Within RPBE-D3//r2SCAN+rVV10, GaEt3 adsorbed on fluorinated rutile SnO2(110), with 4.7 terminal F and 4.7 bridging F per nm² (coverage 0.78 per nm², intact) (remark: not checked against measurements; the gap nearly closes, so it's sensitive to the cell and method; depends on the slab's thickness; at best metastable, as a reacted form is lower in r2SCAN+rVV10) is found to have an adsorption energy, defined as E(adsorbate/surface) − E(surface) − E(free adsorbate) of -1.64 eV.
iPr-dad adsorbed on Al-terminated NiAl(100) (iPr-dad: 1,4-diisopropyl-1,4-diazabutadiene) was studied in RPBE//rev-vdW-DF2 (remark: the same calculation in rev-vdW-DF2 missed its lab check), where its energy of adsorption (negative = exothermic) equals -2.08 eV and its formation energy taking CH4(g), NH3(g) and H2(g) as reference states equals 7.51 eV.
SiMe3(NMe2) adsorbed on β-Si3N4(0001) with 6.0 Cl and 6.0 NH per nm² (coverage 0.67 × 10¹⁴ cm⁻², molecular state) was studied in rev-vdW-DF2//r2SCAN+rVV10 (remark: not checked against measurements), where its adsorption energy, defined as E(adsorbate/surface) − E(surface) − E(free adsorbate) equals -0.39 eV.
Within ωB97M-V//r2SCAN+rVV10, Si2Cl6 adsorbed on germanium (100)-(2×1) terminated with one H per dimer atom (coverage 0.78 × 10¹⁴ cm⁻², molecular state) (remark: not checked against measurements) is found to have an adsorption energy, defined as E(adsorbate/surface) − E(surface) − E(free adsorbate) of -0.67 eV.
AsH3 adsorbed on bare bixbyite-structured In2O3(111) (coverage 0.56 × 10¹⁴ cm⁻², molecular state) was studied in HSE06-D3//r2SCAN+rVV10 (remark: not checked against measurements; at best metastable, as a reacted form is lower in r2SCAN+rVV10), where its adsorption energy, defined as E(adsorbate/surface) − E(surface) − E(free adsorbate) equals -0.68 eV.
AlI3 adsorbed on Al-terminated θ-CuAl2(001) precovered with 2.2 Me-amd per nm² (1.83 nm² cell, Me-amd: N,N'-dimethylacetamidinate) was studied in RPBE//rev-vdW-DF2 (remark: the same calculation in rev-vdW-DF2 missed its lab check on clean surfaces; the layer rearranges into a higher form than its reference, and a lower one may exist; the layer has a lower arrangement that the search missed), where its energy of adsorption (negative = exothermic) equals -0.66 eV.
CF adsorbed at the bare (-111) face of monoclinic HfO2 (coverage 0.76 × 10¹⁴ cm⁻², molecular state) was studied in ωB97M-V//r2SCAN+rVV10 (remark: not checked against measurements; at best metastable, as a reacted form is lower in r2SCAN+rVV10; a bond of the surface opens), where its adsorption energy, defined as E(adsorbate/surface) − E(surface) − E(free adsorbate) equals -2.28 eV.
MoCp2Cl2 adsorbed on Mo(110) precovered with 6.8 Cl per nm² (1.75 nm² cell) was studied in r2SCAN+rVV10//rev-vdW-DF2 (remark: the same calculation in rev-vdW-DF2 missed its lab check on clean surfaces; an adsorbed state may be short-lived), where its energy of adsorption (negative = exothermic) equals -1.70 eV.
Within HSE06-D3//r2SCAN+rVV10, CoCp(CO)2 adsorbed on 4H-SiC(0001), with one H on each top Si atom (coverage 1.02 × 10¹⁴ cm⁻², molecular state) (remark: not checked against measurements) is found to have an adsorption energy, defined as E(adsorbate/surface) − E(surface) − E(free adsorbate) of -0.52 eV.
Within HSE06-D3//r2SCAN+rVV10, HCOOH on free-standing single-layer h-BN (coverage 0.74 × 10¹⁴ cm⁻², molecular state) (remark: not checked against measurements) is found to have an adsorption energy, defined as E(adsorbate/surface) − E(surface) − E(free adsorbate) of -0.26 eV.
Within r2SCAN+rVV10//rev-vdW-DF2, (CH3)3CNH2 adsorbed on F-precovered Rh(111) with 9.9 F atoms per nm² (supercell area of 1.01 nm²) (remark: the same calculation in rev-vdW-DF2 missed its lab check on clean surfaces; the slab's lower magnetic state isn't used) is found to have an energy of adsorption (negative = exothermic) of -2.66 eV and an adsorption energy penalty vs. the clean surface (positive = weaker binding) of -0.99 eV.
SiH3CH3 adsorbed on Ni-terminated δ-Ni2Si(100) (axes b < a < c) precovered with 2.9 PF3 per nm² (supercell area of 1.05 nm²) was studied in optB88-vdW//rev-vdW-DF2 (remark: the same calculation in rev-vdW-DF2 missed its lab check on clean surfaces; it may split as it lands), where its energy of adsorption (negative = exothermic) equals -1.60 eV and its adsorption energy penalty vs. the clean surface (positive = weaker binding) equals 0.07 eV.